SCAN run on scandium aluminum nitride ScAlN2 (R-3m), (11-20) facet, 4.6 Å thin film finished: electron affinity = 3.32 eV
PBE0@PBE run on orthorhombic magnesium germanium nitride, (0 1 0) facet, 16.6 Å thin film finished: electron affinity = 2.52 eV